hexagonal TaN (space group P-6m2), Sn in solid solution, chemical potentials bounded by the elemental phases or spontaneous vacancy formation, competing compounds not considered
functional: RPBE on r2SCAN geometries
remark: the same calculation in r2SCAN missed its lab check; may not be converged with the cell's size; this route is in doubt
equilibrium activation energy of diffusion by N vacancies, from its most stable site (Ta-rich): 10.24 eV
equilibrium activation energy of diffusion by N vacancies, from its most stable site (N-rich): 15.91 eV

NbN (space group P-6m2), dissolved Bi, rich limits set by the pure elements or spontaneous vacancies, ignoring other compounds
functional: optB86b-vdW on r2SCAN geometries
remark: the same calculation in r2SCAN missed its lab check; this route is in doubt
equilibrium activation energy of diffusion by N vacancies, from its most stable site (Nb-rich): 8.48 eV
equilibrium activation energy of diffusion by N vacancies, from its most stable site (N-rich): 16.50 eV